The complex formed by substitutional beryllium and substitutional boron in carbon in No. 227 (most stable configuration of each charge state) was studied in HSE06 hybrid DFT, where its relaxation volume of the defect with charge -1, electron chemical potential at the VBM equals 5.8 Å³, its defect relaxation volume in charge state -1 at E_F = E_CBM equals 5.0 Å³, its formation energy shift per percent of tensile biaxial (001) strain, q = -1, at E_F = E_V equals -300 meV/%, its lowest slope of formation energy vs. tensile strain among defect orientations, uniaxial stress along [110], charge -1, Fermi level at the valence band maximum equals -209 meV/% and its formation energy change per unit tensile strain under [110] uniaxial stress, highest value over orientations, q = -1, E_F at the valence band maximum equals -88 meV/%.

Within PBEsol ΔSCF on r²SCAN+rVV10 geometries, a Zr atom (bonded to 4 N, and to O of the surface) of intact adsorbed Zr(NEtMe)4 on amorphous Al2O3 with 7.2 OH per nm² (coverage 0.45 per nm²) (remark: its lab check passed, but had no case like this; one small patch, and a learned potential made the glass; the surface is metastable, as it has a lower form; its calibration, in a metal, may not carry over; at best metastable, as a reacted form is lower; a bond of the surface opens; less sure for a transition metal in a compound) is found to have a Zr 3d5/2 binding energy (referenced to the vacuum level of the adsorbate-free surface, calibrated to one measured line) of 185.60 eV.

A hydroxyl's H at interstitial H (charge -1; with two electrons trapped on metals) in indium zinc oxide (amorphous, 1 In per 5 Zn) was studied in HSE06 on r²SCAN geometries (remark: such values missed their lab check, which had only other elements; a learned potential made the glass; most sites may ionize in a larger cell; some sites include a lasting rearrangement of the glass; most sites are probably less stable than at charge +1), where its size of the quadrupole coupling C_Q of ²H, mean over the 11 sites where its O is bonded to 3 Zn equals 0.230 MHz.

The complex formed by hydrogen at an interstitial site and an aluminum dopant on a scandium site in cubic scandia in No. 206 (charge +1, C1 symmetry, local vibrational mode: the highest of 3, mainly a stretch of O-H) was studied in PBEsol at r²SCAN's lattice (remark: rough, as the stretch pulls hard on its neighbours), where its harmonic vibrational wavenumber equals 2934 cm-1.

Within HSE06 hybrid DFT, the complex formed by a tin dopant on a silicon site and a sulfur dopant on an oxygen site in low quartz (silicon dioxide) (spin magnetic moments of 1 and 0 μB in charge states +3 and +2, respectively, metastable in charge state +3) (remark: it has rearranged away from the named sites; one charge is never the lowest (negative U); an unsure charge correction; such energies were too low in their lab check) is found to have a vertical emission energy for recombination of a conduction band electron with the defect in charge state +3 of 6.40 eV and a vertical valence-band-to-defect transition energy, initial charge +3 of 1.43 eV.

Within r2SCAN meta-GGA, an ordered alloy with aluminum at a site fraction x = 1/16 on the germanium sublattice of germanium in No. 227 (Ge15Al (F-43m), uncharged cell, pure shear stress on (111) along [11-2], other stresses zero) is found to have a strain energy at 21% shear strain of 98.7 meV atom⁻¹, a strain energy at 24.5% shear strain of 129.3 meV atom⁻¹, a strain energy at 28% shear strain of 161.0 meV atom⁻¹, a strain energy at 31.5% shear strain of 193.0 meV atom⁻¹ and a strain energy at 35% shear strain of 224.8 meV atom⁻¹.

atomic F on the Rh(100) surface (1.7 F atoms/nm², most stable site) was studied in BEEF-vdW on rescaled rev-vdW-DF2 geometries (remark: the same calculation in rev-vdW-DF2 missed its lab check on pure metals), where its adsorption energy of F referenced to gaseous HF minus ½ H2, negative if exothermic equals -0.17 eV.

An O atom (neighbours Ga at 1.91 Å (which has 5 O), In at 2.06 Å (5 O), In at 2.15 Å (5 O); 3.54 Å from the defect) at an O vacancy (charge 0; the missing O was bonded to 1 In, 2 Ga and 1 Zn; nearest metals Ga at 1.5 Å, Zn at 1.8 Å, In at 2.3 Å, Ga at 2.8 Å and Zn at 3.1 Å) in amorphous oxide with a metal composition of In:Ga:Zn = 1:4:1 was studied in r²SCAN ΔSCF (remark: not checked against measurements; a learned potential made the glass), where its O 1s XPS binding energy shift vs. the mean over O atoms in the defect-free film equals -1.23 eV.

a stepped Ni(100) surface with a single Nb adatom at a close-packed step was studied in transition-state theory on RPBE (remark: the same calculation in r2SCAN+rVV10 missed its lab check on barriers; the adatom is metastable, as it's lower once it enters or rearranges the surface; the prefactor is assumed, and may be tenfold off), where its Γ_ex per path for step descent at 25 °C equals 670000 s⁻¹, its Γ_ex per path for step descent at 100 °C equals 1.4e+07 s⁻¹, its Γ_ex per path for step descent at 250 °C equals 4.8e+08 s⁻¹ and its Γ_ex per path for step descent at 400 °C equals 3.3e+09 s⁻¹.

Within r²SCAN + harmonic transition-state theory, near-interface V_O in a HfO2/SiO2/Si(110) heterostructure (0.5 Å into the amorphous SiO2 from interface 1, the upper (110) face of Si against SiO2, total charge +1, reaction: among the atoms of Si-H-Si, a step that breaks Si-H and forms Si-Si and O-H) (remark: one path at one site in one model; a more direct path may be much lower; more than one step, with one saddle converged; only H's modes are counted; no tunnelling; not checked against measurements) is found to have a KIE (k_H/k_D) of the forward reaction at 125 °C of 2.1 and a KIE (k_H/k_D) of the forward reaction at 400 °C of 1.7.

Within r²SCAN with semicore states, a Zn atom (bonded to 5 O at 1.95 to 2.46 Å) in indium zinc oxide (amorphous, 1 In per 2 Zn) (pristine, quenched model 4) (remark: such values missed their lab check; a learned potential made the glass) is found to have a C_Q (e²qQ/h) of ⁶⁷Zn of -17.0 MHz.

Within ωB97M-V//r²SCAN+rVV10, the reaction Pb(acac)* + F* + Sn(acac)2(g) → Pb(acac)2* + SnF(acac)(g) at a top Pb atom (originally bonded to 7 F) on β-PbF2(111) surface (periodic surface cell, 1.35 nm² in area) (remark: not checked against measurements; a state may be metastable; may include a rearrangement of the surface) is found to have a ΔE of ligand uptake of 0.00 eV.

A vacancy on the O sublattice of m-hafnia (+2 charged defect on a 4-coordinated O site) was studied in PBEsol (partly with r²SCAN force constants) + T-matrix (remark: not checked against measurements; the defect's scattering is probably a little low; a charged defect's resonance can depend on the cell's size; the host's anharmonic force constants fit less well than usual; a lower structure may have been missed; this charge state may not be the stable one), where its frequency of the lowest phonon-scattering resonance, sharp or broad, determined from scattering phase shifts equals 5.2 THz.

the gas-phase ligand exchange RuHCl(CO)3 + BH3 → RuH2(CO)3 + BH2Cl was studied in collision-limit rate theory on CCSD(T)//ωB97X-D3(BJ) (remark: not checked against measurements; no saddle was found, and the real rate may be far lower; the pair may be trapped as a complex), where its log10 rate constant (upper bound, cm3 molecule-1 s-1, 100 °C, high-P limit) equals -9.3, its log10 rate constant (upper bound, cm3 molecule-1 s-1, 200 °C, high-P limit) equals -9.2, its log10 rate constant (upper bound, cm3 molecule-1 s-1, 300 °C, high-P limit) equals -9.2 and its log10 rate constant (upper bound, cm3 molecule-1 s-1, 400 °C, high-P limit) equals -9.1.

Within PBE0-D3(BJ)//ωB97X-D3(BJ), the gas-phase dissociative electron attachment e⁻ + YEt2(OH) → YEt(OH) + C2H5⁻ (remark: not checked against measurements) is found to have a thermochemical reaction threshold ΔE(0 K) of 2.95 eV.

Within r²SCAN+rVV10, a shorted capacitor of tetragonal (P4mm) PbZr0.5Ti0.5O3 (001) between Co-ended CoAl(001) electrodes (17 cation planes thick, ending in (Zr,Ti)O2, ordered alloy, CsCl-type CoAl strained to fit the film, abrupt single-domain model) (remark: not checked against measurements; sensitive to spin; a band edge is near the Fermi level in r2SCAN+rVV10, so carriers may spill into the film) is found to have an out-of-plane electric field in the film (negative when opposite to the polarization) of -3.9 MV/cm.

Scandium diffusion via vacancies in Al3Ru2 in No. 139 (replacing ruthenium, with a ruthenium-site vacancy as its partner) was studied in PBEsol on r²SCAN geometries (remark: not checked against measurements; a structure wasn't relaxed in its final electronic state), where its solute–vacancy binding enthalpy at 0 K (positive when the pair is bound) equals 0.35 eV.

Substitutional Ga on the As site at the As core of the undissociated 60° dislocation in gallium(III) arsenide in No. 216 (Burgers vector 1/2⟨110⟩, line along ⟨110⟩, glide plane (111), core structure: glide set, with a 5/7 ring and a single period, one defect per 16.0 Å of line) was studied in HSE06 on r²SCAN geometries (remark: the same calculation in r2SCAN missed its lab check in Si), where its defect–dislocation interaction energy, attraction counted as positive, Fermi energy 0.17 eV above the valence band edge equals 3.32 eV and its defect–dislocation interaction energy, attraction counted as positive, Fermi energy 1.08 eV above the valence band edge equals 1.38 eV.

Within HSE06 hybrid DFT, Al on Si's site next to Ti on Hf's site in HfSiO4 in I41/amd (charge 0, spin 1/2, about Cs symmetry, nucleus: Si with 4 O at 1.61 to 1.64 Å, 3.88 Å from the atom with the most spin) (remark: the isotropic part lacks core polarization) is found to have a ²⁹Si a_iso of 1.25 MHz and a ²⁹Si dipolar hyperfine coupling T (A∥ = a_iso + 2T) of -0.22 MHz.

the gas-phase protolysis SiCl(CH3)3 + CH3CH2OH → Si(CH3)3(OCH2CH3) + HCl was studied in r²SCAN-D4//ωB97X-D3(BJ), where its ΔH of reaction at 298 K equals 5.6 kJ/mol.

S on N's site next to a vacancy of Ga in wurtzite GaN in P63mc (charge +1, spin 3/2, about C3v symmetry, nucleus: Ga with 4 N at 1.93 to 1.94 Å, 1.93 Å from the atom with the most spin, mean of 6 alike) was studied in PBEsol on HSE06 geometries (remark: the ground state is unsure; the isotropic part lacks core polarization), where its isotropic hf interaction constant a of ⁶⁹Ga equals -30.8 MHz and its ⁶⁹Ga anisotropic hyperfine parameter b (A∥ = a + 2b) equals 0.60 MHz.

the aqueous equilibrium [Ru(C3H4N2)(H2O)5]²⁺ + C3H4N2 ⇌ [Ru(C3H4N2)2(H2O)4]²⁺ + H2O (ligand, in any protonation state: pyrazole) was studied in ωB97M-V/SMD//B3LYP-D4 with 12 explicit outer waters (remark: this method missed its lab check; the method's mean absolute error on like measurements is 2.5 log units), where its log K for binding at 25 °C equals 8.0 and its standard Gibbs free energy of reaction at 25 °C equals -45.7 kJ/mol.

a vacant O site near the interface between SiO2 and relaxed Si0.25Ge0.75(001) (layer: amorphous SiO2, distance from interface 1: 1.5 Å, bonded atoms: 2 Si) was studied in r2SCAN meta-GGA (remark: one site in one model; shallow levels aren't counted), where its stable charge state q for E_F anywhere in the Si0.25Ge0.75 band gap equals 0.00 e.

Within TASK on r²SCAN+rVV10 geometries, 2H-MoS2:I (P63/mmc, 6.25% S-site substitution, [I] = 2.3×10²¹ cm⁻³) (layered bulk, neutral dopants in a periodic supercell, undoped r2SCAN+rVV10 lattice parameters, without SOC) (remark: not checked against measurements; its carriers are neither clearly free nor bound) is found to have a host-core-aligned shift of the valence band maximum (VBM) with doping of 0.021 eV, a Bloch spectral weight of the VB edge of 93 %, an atom-projected weight of I at the valence band edge E_V of 0.4 %, a CBM shift upon doping, with host-core alignment of -0.224 eV, an unfolded weight at the conduction band edge E_c of 85 % and a proportion of the CBM wavefunction residing on I of 5.2 %.

The complex formed by a silicon dopant on an indium site and a magnesium dopant on an indium site in c-indium(III) oxide (charge +1, spin 1/2, on the In site with 6 O at a mean 2.18 Å and the In site with 6 O at a mean 2.19 Å, about C1 symmetry, nucleus: Mg with 5 O at 2.06 to 2.15 Å, part of the defect, 2.13 Å from the atom with the most spin) was studied in r²SCAN on HSE06 geometries (remark: a lower, rearranged state exists; the isotropic part lacks core polarization), where its isotropic part of the ²⁵Mg hyperfine tensor equals 2.24 MHz and its anisotropic ²⁵Mg hyperfine coupling constant b (A∥ = a + 2b) equals -0.21 MHz.

Within HSE06 hybrid DFT, one H sitting in an O vacancy of amorphous In-Sc oxide having In:Sc = 5:1 (mean of the values at the individual sites) (remark: a learned potential made the glass; not checked against measurements; the RPA puts such levels lower in energy; some of its traps are shallow in r2SCAN, and may ionise in a larger cell; leaves out sites that trap nothing; at some sites another trap is over 1 eV lower) is found to have a transition level ε(−/+) measured down from the CBM of -0.83 eV and a (+1/-1) charge transition level below the conduction band minimum, after any downhill hop in each charge state of -0.96 eV.

A surface Ge atom (bonded to H and 3 Si; 2.0 Å below the adsorbate-free surface's top heavy atom) beside reacted SiH3(NiPr2) (split into C6H16ClNSi (with Cl from the slab, with no bond to the surface) and H (on Ge)) on Cl-terminated Si0.5Ge0.5(100)-(2×1) (one Cl per dimer atom) (adsorbed at a surface density of 0.82 × 10¹⁴ per cm²) was studied in HSE06 ΔSCF on r²SCAN+rVV10 geometries (remark: its lab check passed, but had no case like this; one random arrangement of the alloy; a 3p hole stands in for the 3d one; other products may be lower), where its Ge 3d5/2 binding energy (referenced to the vacuum level of the adsorbate-free surface, calibrated to one measured line) equals 35.22 eV and its Ge 3d5/2 chemical shift referenced to the substrate's own Ge 3d5/2 line equals 0.10 eV.

An ordered monolayer of the sulfonic acid C12H26O3S (R-SO3H → RSO3* + ½ H2, R = dodecyl) on bare (110)-oriented tantalum surface (molecular coverage 5.21 nm⁻², 2 per periodic cell) was studied in optB88-vdW on rev-vdW-DF2 geometries (remark: this kind of calculation missed its lab check; such changes were mostly too negative; noisy by about 0.05 eV; its size may be too small, as electrons may leak into the layer), where its overlayer-induced change in work function ΔW equals -3.08 eV.

RuHF4 on the Al/Ru-terminated (110) surface of RuAl was studied in rev-vdW-DF2, where its Ru–H bond length in the adsorbate equals 1.73 Å.

the transition state in the aqueous cleavage of the Zn-O bond of Zn(OH)(H2O)2-OZn(OH)(H2O)2 (a cluster model of an oxide of In, Ga, Zn or Sn, such as IGZO or ITO) by acid hydrolysis with H3O⁺ (3 further explicit waters, etchant at 1 mol/L, hydrolysis; at this point: Zn-O breaks) was studied in B3LYP-D4/C-PCM, where its d(Zn–O) for the bond to the leaving group equals 2.639 Å.

a shorted capacitor of wurtzite Al0.67Sc0.33N (0001) on Pt(111) and under W-ended WN(0001) (8 cation planes thick, ordered alloy with zigzag chains of the rarer cation, fcc Pt and NiAs-type WN strained to fit the film, abrupt single-domain model, polarized away from the top interface) was studied in r²SCAN+rVV10 (remark: not checked against measurements), where its polarisation perpendicular to the film for its central atomic structure at E = 0, relative to the h-BN-like layered phase equals 114.0 μC/cm², its D at the film center equals 118.3 μC/cm², its mid-film ε_⊥ (vs. bulk clamped to the film's in-plane lattice) equals 1.0 % and its mean out-of-plane polar shift between the cation and anion sublattices in the bulk equals 0.50 Å.

the reaction N2H4* → 2 NH2* on Ru(10-15) precovered with 1.8 (Cp) per nm² (1.69 nm² cell) was studied in rev-vdW-DF2, where its d_TS(N–N) of the breaking bond equals 1.78 Å, its absolute value of the transition-state imaginary frequency, frozen slab equals 514 cm-1, its net charge on the adsorbate at the saddle point (Bader partitioning) equals -0.09 e and its ZPE difference between transition state and initial state equals -0.11 eV.